Simulation summary

formula & symmetry & system & functional & remark & mean magnitude of the group velocity on the Fermi surface [10⁵ m/s] \\
\hline
TiNbAl2 & Fm-3m, No. 225 & - & LDA & - & 3.357 \\
AlAg2 & I4/mmm, No. 139 & - & r²SCAN & doubtful & 12.35 \\
AuZn2Ga & R3m, No. 160 & - & r²SCAN & doubtful & 12.23 \\
InAl & Cmcm, No. 63 & - & r²SCAN & - & 12.25 \\
AgAl3 & Pmmm, No. 47 & - & rev-vdW-DF2 & doubtful & 11.46 \\
Ga3Al & Pm-3m, No. 221 & - & rSCAN & doubtful & 12.33 \\
BaCuGe2 & R-3m, No. 166 & at the lattice parameters of BaPdGe2 & AM05 & - & 5.603 \\
Pt2CuAl & Pmmm, No. 47 & - & SCAN & doubtful & 8.925 \\